PBEsol predicts that Cl4HgIn2Pb [C2/m] (remark: doubtful: it relaxed to a cell whose proportions differ from the given one's by over 8%) has a min. optical phonon freq. at Γ (imag. as negative) of 18.70 cm⁻¹. PBEsol gives Co2Ge3RhSc3 [Amm2] a min. optical phonon freq. at Γ (imag. as negative) of 81.33 cm⁻¹. PBEsol predicts that Co5IrNi [I4mm] has a min. optical phonon freq. at Γ (imag. as negative) of 85.97 cm⁻¹. EAM (force field) gives Au6Cu7 [R-3m] a min. optical phonon freq. at Γ (imag. as negative) of 23.96 cm⁻¹. PET-OMat-S (machine-learned potential) gives Ga3Mg2Pd [P63/mmc] a min. optical phonon freq. at Γ (imag. as negative) of -38.80 cm⁻¹. PBEsol predicts that Co3Hf2Sc2 [R-3m] has a min. optical phonon freq. at Γ (imag. as negative) of 117.1 cm⁻¹. PBEsol gives ordered HfAs0.5P0.5 [R-3m] a min. optical phonon freq. at Γ (imag. as negative) of 108.2 cm⁻¹. PET-MAD-S 1.6 (machine-learned potential) gives NbRu6Ti5 [Immm] a min. optical phonon freq. at Γ (imag. as negative) of 126.2 cm⁻¹. PET-OMAD-S+D3(BJ) (machine-learned potential) gives AgAs2 [P21/c] a min. optical phonon freq. at Γ (imag. as negative) of 37.37 cm⁻¹. MACE-MPA-0 (machine-learned potential) predicts that Ni4Pd4Rh [I4/mmm] has a min. optical phonon freq. at Γ (imag. as negative) of 96.89 cm⁻¹. PET-OMAD-S (machine-learned potential) predicts that Zr2TiSi2 [P4/mbm] has a min. optical phonon freq. at Γ (imag. as negative) of 101.5 cm⁻¹. SevenNet-0 (machine-learned potential) gives ordered TiTa0.5Nb0.5O4 [Immm] a min. optical phonon freq. at Γ (imag. as negative) of 83.01 cm⁻¹. PBEsol gives Al2NiRu2 [I4mm] a min. optical phonon freq. at Γ (imag. as negative) of 140.1 cm⁻¹. PET-OMAD-S (machine-learned potential) predicts that Ti2Rh3 [I4/mmm] has a min. optical phonon freq. at Γ (imag. as negative) of 87.85 cm⁻¹. PBEsol predicts that AuLaO [R-3m] has a min. optical phonon freq. at Γ (imag. as negative) of 67.50 cm⁻¹. PET-MAD-S 1.6 (machine-learned potential) gives AlN3Sc2 [P21/m] a min. optical phonon freq. at Γ (imag. as negative) of 182.6 cm⁻¹.